Task: estimate the r²SCAN+rVV10 result for the reaction SiHCl3(g) → SiHCl2* + Cl* (dissociative adsorption) at the two atoms of the upper terrace's last dimer (bare Si and bare Si) on 2×1-reconstructed Si(001) with rebonded SB steps, otherwise H-terminated (4.73 nm² slab cell) (remark: this method missed its lab check on barriers; a bare dimer is flat rather than buckled in some state).
Answer: activation barrier from the adsorbed state 0.25 eV, ETS relative to separated reactants -0.08 eV, reverse reaction barrier 2.25 eV and overall activation energy, largest rise from any state to a later one 0.25 eV

Q: What does rev-vdW-DF2//r²SCAN+rVV10 give for the reaction O-H* + acetone → O-(acetone·H)* on methylated amorphous SiO2 with 2.8 Si-CH3/nm² and 1.4 OH/nm² (model of SiOCH) (lateral cell area: 1.45 nm²) (remark: r2SCAN+rVV10 missed its lab check on barriers; one patch of a glass that a learned potential made; the slab may have a lower form)?
A: The Ea from the adsorbed state is 1.75 eV and the ETS relative to the separated reactants is 0.96 eV.

Task: estimate the HSE06-D3(BJ)//r²SCAN+rVV10 with a ωB97M-V cluster correction result for the etch step (*Ge)2Si(OH)2 + H2O(g) + H2O(g) → (*Ge)Si(OH)3 + *GeH + H2O(g) (H2O breaking the Si-Ge back bond, with a second H2O as the proton's relay; once the site has reacted with 1 H2O) on (100) surface of Si0.5Ge0.5 in the 2×1 reconstruction with one H at each end of every dimer (cleavage of the 2.38 Å bond of the Si initially coordinated by O at 1.64 and 1.65 Å and Ge at 2.38 and 2.39 Å, cell area 1.22 nm²) (remark: r2SCAN+rVV10 missed its lab check on barriers; a higher saddle may lie on the way; one random arrangement of the alloy; the saddle covers only part of the step).
Answer: energy barrier from the adsorbed reactants to the transition state 1.32 eV, TS energy relative to isolated reactants 0.35 eV and reverse barrier from the adsorbed products 1.39 eV

Q: What does HSE06-D3(BJ)//r²SCAN+rVV10 give for the reaction O-H* + Ru(C6H6)(chd) → O-Ru(C6H6)(chd·H)* (Ru(C6H6)(chd) = (benzene)(1,3-cyclohexadiene)ruthenium) on amorphous HfO2 with 6.7 OH/nm² (lateral cell area: 1.19 nm²) (remark: r2SCAN+rVV10 missed its lab check on barriers; a lower path may exist; one patch of a glass that a learned potential made)?
A: The Ea from the adsorbed state is 1.40 eV and the ETS relative to the separated reactants is -0.12 eV.

Task: estimate the ωB97M-V//r²SCAN+rVV10 result for the reaction O-H* + Zr(NMe2)4 → O-Zr(NMe2)3* + HNMe2 (Zr(NMe2)4 = tetrakis(dimethylamido)zirconium) on amorphous Al2O3 with 7.2 OH/nm² (lateral cell area: 1.11 nm²) (remark: r2SCAN+rVV10 missed its lab check on barriers; crowded by its periodic images; includes a surface proton's move; one patch of a glass that a learned potential made; the slab has a lower form).
Answer: Ea from the adsorbed state 0.34 eV

Q: What does ωB97M-V//r²SCAN+rVV10 give for the reaction N-HfCl3* + N2H4 → N-HfCl2(NHNH2)* + HCl (co-reactant's ligand exchange; following N-H* + HfCl4 → N-HfCl3* + HCl; the grafted Hf is bonded to one N and three NH2 of the surface) on β-Si3N4(0001) with 6.0 NH2 and 6.0 NH per nm² (1.50 nm² cell) (remark: r2SCAN+rVV10 missed its lab check on barriers; a higher saddle may lie on the way)?
A: The Ea (relative to an intermediate) is 1.43 eV, the ETS relative to separated reactants is 0.80 eV, the reverse activation energy from an intermediate is 1.17 eV and the overall kinetic barrier for reaction and desorption (largest cumulative climb between any state and a later one) is 1.69 eV.

Task: estimate the rev-vdW-DF2//r²SCAN+rVV10 result for the reaction O-H* + MoO2Cl2 → O-MoO2Cl* + HCl (first ligand exchange) on Ge(100)-(2×1):OH,H with one OH and one H per dimer and the OH groups aligned along one side of the row (1.28 nm² slab cell) (remark: r2SCAN+rVV10 missed its lab check on barriers).
Answer: activation barrier from the adsorbed state 0.67 eV, ETS relative to separated reactants -0.37 eV, reverse barrier from the adsorbed products 0.18 eV and overall kinetic barrier for reaction and desorption (largest cumulative climb between any state and a later one) 0.71 eV